Simulation summary

Task: estimate the DFT-r2SCAN result for the neutral point defect B_i in stillwellite-type BaBAsO5 (24-atom simulation cell, with respect to the elemental phases).
Answer: defect formation energy 0.06 eV